Simulation summary

Compound; Space group; System; Theory; Filled surface-state position with respect to the VB maximum [eV]; Directionally averaged tensile surface stress [N/m]
Mg(ClO4)2; P21/c; (001) surface, ending in half a plane of O over half a plane of O, half a plane of Cl, half a plane of O, half a plane of O and Mg; r²SCAN; 0.12; 0.3
In2MoO6; P42/mnm, tetragonal; (110) facet, O-terminated, with 2 O beneath; r²SCAN; 0.36; 1.1